First-principles data

[DFT (PBEsol)] YScZr in I4mm: C13 = 47.52 GPa, C33 = 81.27 GPa, C44 = 40.75 GPa, polarization-averaged intraband plasma energy = 3.433 eV, unscreened plasma energy in the basal plane = 3.700 eV, intraband plasma energy for polarisation parallel to the c axis = 2.823 eV
[rVV10] HfTiSe2Te2 in P2/m, +2% uniaxial strain along [010]: near-Fermi-level density of states (DOS, window half-width ≈ 0.2 eV) = 0.311 states/eV per atom, strain energy Es = 1.621 meV per atom, applied uniaxial stress (σ > 0 for tension) = 1.104 GPa
[r2SCAN+rVV10] PdNa2S2 in Cmc21, #36: formation energy from the elements = -1.0 eV atom⁻¹
[DFT (PBEsol)] Al2AgLiSe4 in I-42m, #121, [110]–[001] shear strain: +1.8%: total (electronic + ionic) dielectric constant = 8
[DFT-LDA] Ta6CN2 in P312, #149: near-Fermi-level density of states (DOS, window half-width ≈ 0.2 eV) = 0.284 states/eV per atom
[rVV10] ordered Ba1.5Sr0.5TeBr2 in Pm, #6: V/N = 40 Å3/atom
[SevenNet-0+D3(BJ) (machine-learned potential)] Fe2RuOsP8 in C2/m, #12: minimum optical phonon frequency ω_min at the Γ point (imaginary modes negative) = -152.0 cm^-1
[hybrid DFT (HSE06)] ordered ZnSi0.75Ge0.25N2 in P1, #1, at p = 6 GPa: calculated lowest direct bandgap = 4.833 eV